PET-OMAD-S (machine-learned potential) predicts that the zirconium iridium phosphide ZrIrP (space group F-43m) has a shear modulus (Hill average) of 51.30 GPa, a Young's modulus (Hill average) of 142.6 GPa, an elastic constant C11 of 269.0 GPa, an elastic constant C12 of 190.1 GPa, an elastic constant C44 of 61.15 GPa and a Poisson's ratio (Hill average) of 0.390. PET-OMat-S (machine-learned potential) gives the strontium aluminum titanium oxide SrAl₂TiO₆ (space group R-3) a shear modulus (Hill average) of 59.15 GPa, a Young's modulus (Hill average) of 151.4 GPa, an elastic constant C11 of 280.8 GPa, an elastic constant C12 of 82.76 GPa, an elastic constant C13 of 37.86 GPa and an elastic constant C33 of 187.5 GPa. PET-MAD-S 1.6 (machine-learned potential) predicts that Mg2Zn4Se4STe (space group P1) has a shear modulus (Hill average) of 23.17 GPa, a Young's modulus (Hill average) of 60.93 GPa, a highest zone-centre vibration of the computed cell of 335.7 cm⁻¹, an energy of mixing from Mg2Zn4S5Te and Mg2Zn4Se5Te in the P3 structure of -1.822 meV/atom, a Poisson's ratio (Hill average) of 0.315 and a longitudinal speed of sound in a polycrystal of 4.376 km/s. MACE-MPA-0 (machine-learned potential) gives Mg₅Co intermetallic (space group P4/mmm) (remark: doubtful: it relaxed to a cell whose proportions differ from the given one's by over 8%) a shear modulus (Hill average) of 21.55 GPa, a Young's modulus (Hill average) of 55.80 GPa, an elastic constant C11 of 83.28 GPa, an elastic constant C12 of 25.81 GPa, an elastic constant C13 of 37.39 GPa and an elastic constant C33 of 48.92 GPa. PET-OMat-S (machine-learned potential) gives the cobalt nickel gallium germanide CoNi₃Ga₄Ge₄ (space group I-42m) a shear modulus (Hill average) of 47.60 GPa, a Young's modulus (Hill average) of 124.2 GPa, a highest zone-centre vibration of the computed cell of 261.0 cm⁻¹, an energy of mixing from CoGaGe and NiGaGe in the P4/nmm structure of 5.774 meV/atom, a Poisson's ratio (Hill average) of 0.305 and a longitudinal speed of sound in a polycrystal of 4.756 km/s. GAM gives AgCs₅O₂Te (space group P4/mmm) a shear modulus (Hill average) of 5.94 GPa, a Young's modulus (Hill average) of 15.79 GPa, an elastic constant C11 of 26.01 GPa, an elastic constant C12 of 7.84 GPa, an elastic constant C13 of 11.78 GPa and an elastic constant C33 of 23.33 GPa. DFT-PBEsol predicts that the cadmium mercury zinc selenide CdHg₂Zn₂Se₅ (space group R3m) has a shear modulus (Hill average) of 17.88 GPa, a Young's modulus (Hill average) of 48.41 GPa, an elastic constant C11 of 80.67 GPa, an elastic constant C12 of 40.78 GPa, an elastic constant C13 of 39.46 GPa and an elastic constant C33 of 97.68 GPa. PET-OMat-S (machine-learned potential) predicts that NbVCu₈ intermetallic (space group Cmmm) has a shear modulus (Hill average) of 50.19 GPa, a Young's modulus (Hill average) of 135.2 GPa, a Poisson's ratio (Hill average) of 0.347, a longitudinal speed of sound in a polycrystal of 5.006 km/s, a transverse speed of sound in a polycrystal of 2.424 km/s and an elastic Debye temperature of 347.8 K. PET-OMat-S (machine-learned potential) predicts that the tantalum niobium vanadium nitride TaNbVN₃ (space group P3) has a shear modulus (Hill average) of 142.6 GPa, a Young's modulus (Hill average) of 366.1 GPa, an elastic constant C11 of 454.7 GPa, an elastic constant C12 of 216.4 GPa, an elastic constant C13 of 154.7 GPa and an elastic constant C33 of 577.0 GPa. DFT-PBEsol gives the indium gallium aluminum antimonide In₃Ga₂Al₂Sb₇ (space group R3m) a shear modulus (Hill average) of 24.23 GPa, a Young's modulus (Hill average) of 62.08 GPa, an elastic constant C11 of 82.64 GPa, an elastic constant C12 of 31.87 GPa, an elastic constant C13 of 26.57 GPa and an elastic constant C33 of 90.50 GPa. DFT-PBEsol gives the yttrium scandium aluminum nitride YSc₂AlN₄ (space group R-3m) a shear modulus (Hill average) of 133.4 GPa, a Young's modulus (Hill average) of 328.8 GPa, an elastic constant C11 of 382.9 GPa, an elastic constant C12 of 126.9 GPa, an elastic constant C13 of 97.89 GPa and an elastic constant C33 of 433.3 GPa. PET-OMat-S (machine-learned potential) gives Ti₃MoRu₂ intermetallic (space group P4/mmm) a shear modulus (Hill average) of 73.03 GPa, a Young's modulus (Hill average) of 194.8 GPa, an elastic constant C11 of 326.5 GPa, an elastic constant C12 of 141.7 GPa, an elastic constant C13 of 125.9 GPa and an elastic constant C33 of 319.8 GPa. rigid-ion Morse (force field) predicts that the strontium magnesium oxide SrMgO₂ (space group P4/mmm) has a shear modulus (Hill average) of 54.96 GPa, a Young's modulus (Hill average) of 138.3 GPa, an elastic constant C11 of 164.8 GPa, an elastic constant C12 of 78.62 GPa, an elastic constant C13 of 43.11 GPa and an elastic constant C33 of 200.5 GPa. SevenNet-l3i5 (machine-learned potential) gives the cesium rubidium palladium hydride CsRbPdH₄ (space group Pmmm) a shear modulus (Hill average) of 7.14 GPa, a Young's modulus (Hill average) of 18.32 GPa, a Poisson's ratio (Hill average) of 0.282, a longitudinal speed of sound in a polycrystal of 2.694 km/s, a transverse speed of sound in a polycrystal of 1.484 km/s and an elastic Debye temperature of 170.6 K. DFT-PBEsol predicts that HgZn₂CdSe₃Te (space group Cm) has a shear modulus (Hill average) of 18.63 GPa, a Young's modulus (Hill average) of 49.98 GPa, a highest zone-centre vibration of the computed cell of 202.8 cm⁻¹, an energy of mixing from CdZn3Se3Te and CdHg3Se3Te in the Cm structure of 1.439 meV/atom, a Poisson's ratio (Hill average) of 0.342 and a longitudinal speed of sound in a polycrystal of 3.510 km/s. PET-MAD-S 1.6+D3(BJ) (machine-learned potential) gives Ga₄InSb₂P₃ (space group Cm) a shear modulus (Hill average) of 37.72 GPa, a Young's modulus (Hill average) of 94.62 GPa, a highest zone-centre vibration of the computed cell of 362.7 cm⁻¹, an energy of mixing from InGa4Sb5 and InGa4P5 in the Imm2 structure of 48.21 meV/atom, a Poisson's ratio (Hill average) of 0.254 and a Vickers hardness (empirical estimate) of 5.696 GPa. DFT-PBEsol predicts that Nb₃Ta₃As₃SbP₂ (space group C2) has a shear modulus (Hill average) of 96.27 GPa, a Young's modulus (Hill average) of 245.6 GPa, a highest zone-centre vibration of the computed cell of 368.7 cm⁻¹, an energy of mixing from TaNbAsP and TaNbAsSb in the Imm2 structure of 42.41 meV/atom, a Poisson's ratio (Hill average) of 0.275 and a longitudinal speed of sound in a polycrystal of 5.595 km/s. PET-MAD-S 1.6 (machine-learned potential) gives Mg3VRh4 (space group R-3m) a shear modulus (Hill average) of 77.64 GPa, a Young's modulus (Hill average) of 196.8 GPa, an elastic constant C11 of 246.1 GPa, an elastic constant C12 of 93.32 GPa, an elastic constant C13 of 86.63 GPa and an elastic constant C33 of 245.9 GPa. DFT-PBEsol predicts that BaPdP (space group P63/mmc) has a shear modulus (Hill average) of 30.26 GPa, a Young's modulus (Hill average) of 80.20 GPa, an elastic constant C11 of 133.9 GPa, an elastic constant C12 of 82.47 GPa, an elastic constant C13 of 40.84 GPa and an elastic constant C33 of 108.6 GPa. DFT-PBEsol predicts that ordered Sr₀.₅Ca₀.₅O (space group I4₁/amd) has a shear modulus (Hill average) of 67.15 GPa, a Young's modulus (Hill average) of 165.6 GPa, an energy relative to the R-3m structure of 6.06 meV/atom, a Poisson's ratio (Hill average) of 0.233 and a longitudinal speed of sound in a polycrystal of 6.654 km/s. DFT-r2SCAN gives hexagonal La2O3 (space group P-3m1) a shear modulus (Hill average) of 42.02 GPa, a Young's modulus (Hill average) of 113.1 GPa, an elastic constant C11 of 212.1 GPa, an elastic constant C12 of 128.4 GPa and an elastic constant C13 of 85.20 GPa. DFT-PBEsol gives Cs₂Ca₂SbBi (space group P4mm) a shear modulus (Hill average) of 9.01 GPa, a Young's modulus (Hill average) of 23.09 GPa, an elastic constant C11 of 35.98 GPa, an elastic constant C12 of 5.82 GPa and an elastic constant C13 of 12.01 GPa. DFT-PBEsol predicts that NbVAs₂P₂ (space group Cm) has a shear modulus (Hill average) of 106.7 GPa, a Young's modulus (Hill average) of 258.3 GPa, a Poisson's ratio (Hill average) of 0.211, a longitudinal speed of sound in a polycrystal of 6.802 km/s, a transverse speed of sound in a polycrystal of 4.118 km/s and an elastic Debye temperature of 541.8 K. PET-MAD-S 1.6 (machine-learned potential) gives MgHfCu₄ intermetallic (space group F-43m) a shear modulus (Hill average) of 61.91 GPa, a Young's modulus (Hill average) of 159.6 GPa, an elastic constant C11 of 183.7 GPa, an elastic constant C12 of 97.25 GPa, an elastic constant C44 of 78.77 GPa and a Poisson's ratio (Hill average) of 0.289.